First-principles data

We ran r2SCAN with independent particles and HSE06's gap, at 589 nm on Ga5 K1 O16 Sn8 (space group I-4) and found that its birefringence at 589 nm, if that lies below the direct gap is 0.042 and its refractive index at 589 nm, if that lies below the direct gap is 1.98. We ran r2SCAN+rVV10 on F4 Na1 Pr1 (space group P3) and found that its volume is 13 Å³/atom. When Hf2FeTe (space group P63/mmc) is calculated with r²SCAN (remark: the magnetic order is undecided), the largest atomic moment is 1.90 μB, the magnetisation is 0.00 T, the size of the spin polarisation at Fermi level is 0.0 % and the lead of parallel spins over the best other order is -1.6 meV per magnetic atom. We ran r2SCAN+rVV10 on In1 Sn8 (space group Ima2) (spin-unpolarized) and found that its density is 5.19 g/cm³ and its cohesive energy is 3.30 eV/atom. We ran r²SCAN on Bi2 Li3 Pt2 (space group P-4m2) and found that its volume is 19 Å³/atom. We ran r²SCAN on Hg2 Na1 O4 Sc1 (space group C2/m) and found that its density is 7.50 g/cm³, its energy above competing phases is 29 meV/atom and its cohesive energy is 3.90 eV/atom. When Mg4 Sb1 Sr1 (space group Cmcm) is calculated with PBEsol, the formation energy is -0.4 eV/atom. When C1 Ga1 Mg1 Sc2 (space group P4/mmm) is calculated with r²SCAN, the width of the hyperbolic range of photon energy is 0.00 eV, the chroma C* is 6, the lightness L* is 70, the redness a* is 6, the yellowness b* is -2 and the least plasma energy over polarisations is 4.07 eV.